α-quartz SiO2(10-10) with 7.6 vicinal silanols per nm², surface O atom (bonded to H and Si, and to Hf of the adsorbate; donating an H bond to Cl; level with the adsorbate-free surface's top heavy atom; one of 2 alike) beside the adsorbed product of the step O-H* + HfCl4 → O-HfCl3* + HCl, coverage 0.76 per nm² by HSE06 ΔSCF on r2SCAN+rVV10 geometries (remark: its lab check passed, but had no case like this; the product may have lower forms) -> O 1s XPS binding energy referred to the vacuum level of the surface before adsorption and calibrated to a single measured peak 538.95 eV, O 1s binding energy shift relative to the substrate peak 0.86 eV